Calculated properties

* gamma-TiCu in P4/nmm, +2.25% biaxial strain in the (001) plane: EAM (force field) E(ε) − E(0) 3.326 meV atom⁻¹, mean biaxial stress (tension positive) 1.533 GPa